compound  space group  case  theory  remark  result
NbWAl2Rh2  Imm2  -  GGA-PBEsol  -  computed energy band gap 0.0 eV
Ag2Te3  R-3m  -  DFT-LDA  -  mean atomic volume 25 Å³ per atom
Rb2LaLuTe4  P2/m  -  GGA-PBEsol  doubtful  conduction-band effective mass 0.45 m₀
CoFe3Ni4  P4/mmm  +1.5% shear strain between [100] and [001]  SOGGA  -  net spin moment 1.5 Bohr magnetons per atom
γ′-AlCo3  -  +3% biaxial strain in the (001) plane, other dimensions held  GGA-PBEsol  -  density of states within about 0.2 eV of the Fermi energy 1.642 states/eV per atom; mean Fermi velocity ⟨vF⟩ 1.498 10⁵ m/s; spin polarisation in the vicinity of the Fermi level -85.26 %; maximum spin magnetic moment on a single atom 1.398 μB; E_MAE (easy axis > 0) 0.023 meV/atom; magneto-crystalline anisotropy energy (MAE) per volume (positive values favour an easy axis) 0.312 MJ/m³
Pd6SbTe2  I4mm  +1% biaxial strain in the (001) plane, other dimensions held  PBEsol+DMFT  -  computed energy band gap 0.0 eV
GaAl7P2As6  Pm  +1% biaxial strain in the (100) plane  HSE  -  computed energy band gap 2.0 eV
Nb4TaC5  I4/m  -  r²SCAN  -  formation energy -0.7 eV/atom